r²SCAN predicts that rhombohedral BaBiO3 has an O 2p orbital occupancy per atom of 5.1 and an occupied O 2p band center relative to the valence band maximum of -2.83 eV.

r²SCAN predicts that TiMnRhIr in F-43m has a Ti 3d orbital occupancy per atom of 2.8, a barycentre of the filled part of the Ti 3d band referenced to the Fermi energy of -3.07 eV, a Mn 3d orbital occupancy per atom of 5.5, a barycentre of the filled part of the Mn 3d band referenced to the Fermi energy of -3.16 eV, a Rh 4d orbital occupancy per atom of 8.4 and a barycentre of the filled part of the Rh 4d band referenced to the Fermi energy of -3.36 eV.

r²SCAN predicts that tetragonal Cu1 Fe2 Pt1 in P4/mmm, No. 123 has a Fe 3d orbital occupancy per atom of 6.6, a barycentre of the filled part of the Fe 3d band referenced to the Fermi energy of -3.04 eV, a Pt 5d orbital occupancy per atom of 9.1, a barycentre of the filled part of the Pt 5d band referenced to the Fermi energy of -4.02 eV, a Cu 3d orbital occupancy per atom of 9.7 and a barycentre of the filled part of the Cu 3d band referenced to the Fermi energy of -3.19 eV.

r2SCAN+rVV10 predicts that monoclinic Cu1 Mg1 Sc1 Te3 in P21/m, No. 11 has a Te 5p orbital occupancy per atom of 4.9 and an occupied Te 5p band center relative to the valence band maximum of -2.99 eV.